MgCO3 (R32), (10-11) surface by r2SCAN+rVV10 (remark: from the mean of two faces 0.4 eV apart) -> depth of the valence band maximum below the vacuum level in semilocal DFT 7.50 eV, electron affinity (semilocal DFT) 1.78 eV
La2MgSiN4 (P21/m), (001) surface by r2SCAN+rVV10 -> depth of the valence band maximum below the vacuum level in semilocal DFT 2.96 eV, electron affinity (semilocal DFT) 1.60 eV
V2Ni2O7 (0001) (No. 147) by r2SCAN+rVV10 -> depth of the valence band maximum below the vacuum level in semilocal DFT 8.79 eV, electron affinity (semilocal DFT) 7.63 eV
CsYZnTe3 (Cmcm), (010) surface by r2SCAN+rVV10 -> depth of the valence band maximum below the vacuum level in semilocal DFT 2.85 eV, electron affinity (semilocal DFT) 1.12 eV
VAg3O4 (110) (No. 121) by r2SCAN+rVV10 -> depth of the valence band maximum below the vacuum level in semilocal DFT 6.44 eV, electron affinity (semilocal DFT) 5.66 eV
Hg4H5F5O4 (001) (No. 4) by r2SCAN+rVV10 -> depth of the valence band maximum below the vacuum level in semilocal DFT 7.00 eV, electron affinity (semilocal DFT) 5.07 eV
CdMgTe2 (110) (No. 122) by r2SCAN+rVV10 -> depth of the valence band maximum below the vacuum level in semilocal DFT 5.85 eV, electron affinity (semilocal DFT) 3.60 eV
BeBaO2 (010) (No. 64), atoms: as cut by r2SCAN+rVV10 -> depth of the valence band maximum below the vacuum level in semilocal DFT 4.59 eV, electron affinity (semilocal DFT) 0.01 eV
Mg2ScO5B (201) (No. 55) by r2SCAN meta-GGA -> depth of the valence band maximum below the vacuum level in semilocal DFT 6.33 eV, electron affinity (semilocal DFT) 1.06 eV
Zr2CaO5 (110) (No. 63), against: GaAs by r2SCAN meta-GGA -> depth of the valence band maximum below the vacuum level in semilocal DFT 6.22 eV, electron affinity (semilocal DFT) 1.35 eV
TlBO3 (010) (No. 15) by r2SCAN+rVV10 (remark: about 0.6 eV less on a face of like energy; the crystal distorts in a learned potential) -> depth of the valence band maximum below the vacuum level in semilocal DFT 7.35 eV, electron affinity (semilocal DFT) 5.83 eV
Tl(SO4)F (C2/c), (110) surface by r2SCAN+rVV10 (remark: about 1.2 eV less on a face of like energy) -> depth of the valence band maximum below the vacuum level in semilocal DFT 9.53 eV, electron affinity (semilocal DFT) 7.04 eV
Li2CO3·H2O (C2/c), (001) surface by r2SCAN+rVV10 -> depth of the valence band maximum below the vacuum level in semilocal DFT 6.20 eV, electron affinity (semilocal DFT) 0.79 eV
ZnBiF7 (101) (No. 74) by r2SCAN+rVV10 (remark: from the mean of two faces 0.9 eV apart) -> depth of the valence band maximum below the vacuum level in semilocal DFT 9.50 eV, electron affinity (semilocal DFT) 7.91 eV
Ruddlesden-Popper Al2La2SrO7 (001) by r2SCAN meta-GGA -> depth of the valence band maximum below the vacuum level in semilocal DFT 4.23 eV, electron affinity (semilocal DFT) 0.92 eV
MgNiIn4Al4F30 (P-1), (1-10) surface by r2SCAN+rVV10 (remark: a learned potential puts a cut that couldn't be used 0.12 J/m² lower) -> depth of the valence band maximum below the vacuum level in semilocal DFT 10.56 eV, electron affinity (semilocal DFT) 8.78 eV
AcAsS (001) (No. 62) by r2SCAN+rVV10 (remark: about 1.4 eV less on a face of like energy) -> depth of the valence band maximum below the vacuum level in semilocal DFT 5.01 eV, electron affinity (semilocal DFT) 4.40 eV
GaO2H2F (11-1) (No. 2), against: InP by r2SCAN+rVV10 (remark: about 0.5 eV less on a face of like energy) -> depth of the valence band maximum below the vacuum level in semilocal DFT 9.30 eV, electron affinity (semilocal DFT) 4.61 eV
Y3ScO6 (Ia-3), (111) surface by r2SCAN meta-GGA -> depth of the valence band maximum below the vacuum level in semilocal DFT 6.18 eV, electron affinity (semilocal DFT) 1.85 eV
Bi2SF4 (Cmcm), (010) surface by r2SCAN+rVV10 (remark: the crystal distorts in a learned potential) -> depth of the valence band maximum below the vacuum level in semilocal DFT 7.84 eV, electron affinity (semilocal DFT) 5.35 eV
Al2Se3 (100) (No. 44) by r2SCAN meta-GGA -> depth of the valence band maximum below the vacuum level in semilocal DFT 5.79 eV, electron affinity (semilocal DFT) 3.77 eV
ReZnO3F3 (010) (No. 31) by r2SCAN+rVV10 -> depth of the valence band maximum below the vacuum level in semilocal DFT 9.01 eV, electron affinity (semilocal DFT) 5.31 eV
Re2NiO8 (0001) (No. 164) by r2SCAN+rVV10 -> depth of the valence band maximum below the vacuum level in semilocal DFT 8.22 eV, electron affinity (semilocal DFT) 5.29 eV
HfRb2SI4 (110) (No. 123), against: water by r2SCAN+rVV10 (remark: from the mean of two faces 0.8 eV apart; about 1.2 eV less on a face of like energy; a learned potential puts a cut that couldn't be used 0.06 J/m² lower) -> depth of the valence band maximum below the vacuum level in semilocal DFT 6.15 eV, electron affinity (semilocal DFT) 3.82 eV
LaScB2O6 (112) (No. 2), against: SiC by r2SCAN meta-GGA (remark: about 1.1 eV more on a face of like energy) -> depth of the valence band maximum below the vacuum level in semilocal DFT 6.96 eV, electron affinity (semilocal DFT) 1.73 eV
WO3 (Pnma), (010) surface by r2SCAN+rVV10 -> depth of the valence band maximum below the vacuum level in semilocal DFT 9.00 eV, electron affinity (semilocal DFT) 7.24 eV; vs experiment: WO3 (P21/c): electron affinity 6.4 eV
K9Rb3SiTe3F10 (11-20) (No. 155) by r2SCAN meta-GGA -> depth of the valence band maximum below the vacuum level in semilocal DFT 2.64 eV, electron affinity (semilocal DFT) -0.39 eV
Cd2Si2SbAs3 (110) (No. 5), against: TiO2 by r2SCAN+rVV10 -> depth of the valence band maximum below the vacuum level in semilocal DFT 5.01 eV, electron affinity (semilocal DFT) 4.22 eV
Pb4O3Br2 (100) (No. 55), against: water by r2SCAN+rVV10 -> depth of the valence band maximum below the vacuum level in semilocal DFT 5.79 eV, electron affinity (semilocal DFT) 3.75 eV
Ba3AlO4F (I4/mcm), (101) surface by r2SCAN+rVV10 (remark: about 2.0 eV less on a face of like energy) -> depth of the valence band maximum below the vacuum level in semilocal DFT 4.73 eV, electron affinity (semilocal DFT) 0.26 eV
WO5PF (001) (No. 2) by r2SCAN+rVV10 -> depth of the valence band maximum below the vacuum level in semilocal DFT 9.11 eV, electron affinity (semilocal DFT) 5.53 eV
CaCdInOHS3 (0001) (No. 166) by r2SCAN+rVV10 -> depth of the valence band maximum below the vacuum level in semilocal DFT 7.05 eV, electron affinity (semilocal DFT) 5.51 eV